DFT-PBEsol gives CdSn5Te5S (Cm) an E_form of -0.30 eV/atom. DFT-r2SCAN predicts that KInSe (Cmcm) has an E_form of -0.98 eV/atom. HSE06+D3(BJ) predicts that Zr3S2Se3Te (Cm) (remark: doubtful: it includes the strain energy of another functional's geometry) has an E_form of -1.53 eV/atom. DFT-r2SCAN gives NbW2Mo (F-43m) an E_form of -0.09 eV/atom. r2SCAN+D3(BJ)-ATM gives Ba3Sc4O9 (R-3m) an E_form of -3.58 eV/atom. DFT-PBEsol predicts that MgBe3Cd2Se6 (P1) has an E_form of -0.75 eV/atom. DFT-HSE06 predicts that YTeO (Cmce) (remark: doubtful: it includes the strain energy of another functional's geometry) has an E_form of -2.42 eV/atom. DFT-PBEsol gives In4GaAs3Sb2 (R3m) an E_form of -0.11 eV/atom.